DFT results

[RPBE ΔSCF on r2SCAN+rVV10 geometries] bare Co(0001), surface Co atom (bonded to 9 Co, and to C of the adsorbate; level with the adsorbate-free surface's top heavy atom; one of 6 alike) beside reacted Mo(CO)6 (split into C5MoO5 (on Co) and CO (on Co)), coverage 1.19 per nm² (remark: its lab check passed, but had no case like this; its calibration, in a metal, may not carry over; other products may be lower; about the mean of a spin-split line): core-level Co 2p3/2 binding energy (from the Fermi level, calibrated to one measured line) = 778.14 eV
[PBEsol ΔSCF on r2SCAN+rVV10 geometries] bare CoSi2(111), ending in a Si-Co-Si trilayer, surface Co atom (bonded to 7 Si, and to Si of the adsorbate; 0.5 Å below the adsorbate-free surface's top heavy atom) beside reacted SiH2(NEt2)2 (split into C8H21N2Si (on Co and Si) and H (on Co)), coverage 0.91 per nm² (remark: its lab check passed, but had no case like this; its calibration, in a metal, may not carry over; other products may be lower): core-level Co 2p3/2 binding energy (from the Fermi level, calibrated to one measured line) = 778.88 eV